First-principles data

| Crystal | Symmetry | System | Method | Mean distance to the nearest neighbour [Å] | Distance between the film's outermost nuclei [Å] | Shortest distance between two atoms [Å] |
|---|---|---|---|---|---|---|
| (110) TiRuRhZn surface | P4mm | 8.6-Å-thick slab | r²SCAN | 2.545 | 6.670 | 2.504 |